| Formula | Symmetry | System | Method | Result |
|---|---|---|---|---|
| Heusler AlHfCu2 | Fm-3m, No. 225 | - | linear response in PBEsol | total EPC strength 0.33 |
| LiZnGa | P63/mmc | - | r2SCAN | crystallographic density Dx 5.06 g/cm^3; cohesive energy (E_coh) 2.20 eV atom⁻¹; electronic DOS g(EF) 0.229 per eV per atom |
| NbNaS2 | R3m, No. 160 | - | r²SCAN+rVV10 | calculated band-gap energy 0.80 eV |
| Pt3BaP | I4mm, No. 107 | - | PBEsol | calculated band-gap energy 0.00 eV |
| PtTm2O2Se2Cl2 | P-3m1, No. 164 | temperature: 300 | r²SCAN+rVV10 | lattice thermal conductivity along the c axis at room temperature (BTE, r2SCAN) 1.13 W/(m·K) |
| LiPd2H2 | P-3m1 | - | r2SCAN | energy above the convex hull of competing phases 10 meV per atom; electronic DOS g(EF) 0.20 per eV per atom |
| chalcopyrite BeCN2 | I-42d, No. 122 | - | rev-vdW-DF2 | net spin moment 0.00 Bohr magnetons per atom |
| AlLi2B2 | R-3m, No. 166 | - | anisotropic Eliashberg theory in r²SCAN | anisotropic Eliashberg Tc (r2SCAN) 37.0 K |